TiCuNa₂S₄ (P6̄m2, no. 187), vanadium substituting for Ti, 1 out of 4; AM05 (remark: doubtful); density of states within about 0.4 eV of the Fermi level: 0.545 states/eV per atom
Nb2CN (P-3m1), neutral N interstitial, 36-atom cell; r2SCAN; density of states within about 0.4 eV of the Fermi level: 0.363 states/eV per atom
NbSSe (P-6m2), Ta substituting for Nb (next to 6 S), 1 in 8; GFN1-xTB (tight binding); density of states within about 0.4 eV of the Fermi level: 1.000 states/eV per atom
NbTaS₂Te₂ (P6̄m2, no. 187), neutral Nb vacancy, supercell size: 24 atoms; PBE+D3(BJ) (remark: doubtful); density of states within about 0.4 eV of the Fermi level: 0.598 states/eV per atom
C49 HfSi₂ (Cmcm, no. 63), Ge substituting for Si (next to 4 Hf and 4 Si), 12.5% Ge-doped; PBEsol; density of states within about 0.4 eV of the Fermi level: 0.259 states/eV per atom
W₂Zr₂C₃ (R3m, no. 160), neutral C self-interstitial, supercell size: 28 atoms; r2SCAN; density of states within about 0.4 eV of the Fermi level: 0.326 states/eV per atom
Al₃Ga (Cmmm, no. 65); PBEsol; density of states within about 0.4 eV of the Fermi level: 0.396 states/eV per atom
NbTaC (P3m1, no. 156); LAK; density of states within about 0.4 eV of the Fermi level: 0.263 states/eV per atom